First-principles data

* ReO3-type calcium zirconium hexafluoride, biaxially strained by +2.4% in the (001) plane: DFT-r2SCAN lowest zone-center optical phonon frequency (negative if imaginary) 53.08 cm⁻¹, mean high-frequency relative permittivity 1.870, polarization-averaged long-wavelength refractive index 1.368, birefringence n_∥ − n_⊥ relative to the optic axis 0.001
* MoTiSiGe3 [C2]: DFT-r2SCAN lowest zone-center optical phonon frequency (negative if imaginary) 120.7 cm⁻¹
* MgNiTh2N4 [Pmm2]: DFT-r2SCAN lowest zone-center optical phonon frequency (negative if imaginary) 60.16 cm⁻¹
* TeO3 [R-3c], +3% uniaxial strain along [0001]: r2SCAN+D3(BJ) lowest zone-center optical phonon frequency (negative if imaginary) 219.5 cm⁻¹, mean high-frequency relative permittivity 4.639, polarization-averaged long-wavelength refractive index 2.154
* MgZn5Se6 [Pmm2]: DFT-r2SCAN lowest zone-center optical phonon frequency (negative if imaginary) 44.02 cm⁻¹, isotropic average of the lattice thermal conductivity tensor at 300 K 12.77 W m⁻¹ K⁻¹, average lattice thermal conductivity of the isotopically pure crystal at 300 K 13.34 W m⁻¹ K⁻¹
* ordered Mg0.2Hg0.8S0.6Te0.4 [R3m]: DFT-r2SCAN lowest zone-center optical phonon frequency (negative if imaginary) 15.74 cm⁻¹
* TiRuIrPt [Pmmm]: MACE-MPA-0 (machine-learned potential) lowest zone-center optical phonon frequency (negative if imaginary) 106.0 cm⁻¹
* indium orthoniobate (InNbO4) [Pnc2], under biaxial strain of +2.4% in the (001) plane, other dimensions fixed: r2SCAN+D3(BJ) lowest zone-center optical phonon frequency (negative if imaginary) 120.0 cm⁻¹, mean high-frequency relative permittivity 4.878, polarization-averaged long-wavelength refractive index 2.208
* BaZnCu2P2 [P-3m1]: DFT-r2SCAN lowest zone-center optical phonon frequency (negative if imaginary) 47.42 cm⁻¹
* MgY2ScP [P4/mmm]: HISS lowest zone-center optical phonon frequency (negative if imaginary) 90.99 cm⁻¹
* ordered In0.5Ga0.5N [P3m1], -3% uniaxial strain parallel to [0001]: GFN1-xTB (tight binding) lowest zone-center optical phonon frequency (negative if imaginary) 76.01 cm⁻¹
* double perovskite strontium aluminum niobate: SevenNet-0 (machine-learned potential) lowest zone-center optical phonon frequency (negative if imaginary) -45.11 cm⁻¹
* BeCdSeTe [Pmm2], biaxially strained by +1% in the (100) plane: HISS lowest zone-center optical phonon frequency (negative if imaginary) 72.21 cm⁻¹
* LuScAs2O8 [I-4m2]: DFT-HSE06 lowest zone-center optical phonon frequency (negative if imaginary) 103.6 cm⁻¹
* Rh3Sn [I4/mmm], biaxially strained by -1% in the (100) plane: DFT-r2SCAN lowest zone-center optical phonon frequency (negative if imaginary) 133.8 cm⁻¹
* iron monosilicide (FeSi) [Pm-3m], under biaxial strain of +2% in the (110) plane, other dimensions fixed: DFT-PBEsol lowest zone-center optical phonon frequency (negative if imaginary) 269.2 cm⁻¹